Computed values

Calculations on monoclinic PbBeGeO4 [Cm] with r2SCAN shifted to the HSE06 gap yield a photon energy hν at the 1 per micron onset of direct absorption of 5.23 eV, a calculated absorption onset energy minus bandgap of 0.07 eV, a photon energy hν at the 10 per micron onset of direct absorption of 5.48 eV, a direct optical absorption coefficient α at λ = 589 nm of 0.00 per μm and a maximum theoretical PV efficiency for a 0.5-micrometer-thick absorber (direct absorption only) of 0.0 %.
Calculations on CuIn5S8 [P-42m] with DFT-r2SCAN yield a hole effective mass mh* in the (001) plane of 1.8 m₀.
With DFT-r2SCAN, we obtain for triclinic LaY3Ru [P-1] a ΔEf of -0.18 eV per atom.
With DFT-r2SCAN, we obtain for NaSrPt6B2 [P6/mmm] a Sr 4d contribution to N(EF) in states per eV per Sr atom of 0.18, a Pt 5d contribution to N(EF) in states per eV per Pt atom of 0.24 and a B 2p contribution to N(EF) in states per eV per B atom of 0.17.